DFT results

crystal & case & theory & Bader charge of C (one atom 2.7 Å from the defect's centre) [e] & Bader charge of Si (one atom 2.8 Å from the defect's centre) [e] & Bader charge of C (one atom 3.5 Å from the defect's centre) [e] & Bader charge of Si (one atom 3.6 Å from the defect's centre) [e] & Bader charge of C (one atom 3.6 Å from the defect's centre) [e] \\
\hline
4H-silicon carbide & interstitial W atom, 4H polytype, charge +4 & r²SCAN & -2.64 & 2.74 & -2.72 & 2.73 & -2.72 \\